Simulation summary

crystal & space group & system & functional & result \\
\hline
RaNiCl6 & R-3m & on the lattice of RaPdCl6 & PET-MAD-S 1.6 (machine-learned potential) & shear modulus (Hill average) 10.74 GPa; Young's modulus (Hill average) 27.03 GPa; elastic constant C11 22.85 GPa; elastic constant C12 8.13 GPa; elastic constant C13 15.59 GPa; elastic constant C33 72.23 GPa \\
Cs$_{2}$SO$_{3}$ & P-3m1, #164 & - & PET-OMAD-S (machine-learned potential) & shear modulus (Hill average) 7.21 GPa; Young's modulus (Hill average) 19.25 GPa; Poisson's ratio (Hill average) 0.335; longitudinal speed of sound in a polycrystal 2.641 km/s; transverse speed of sound in a polycrystal 1.315 km/s; elastic Debye temperature 154.6 K \\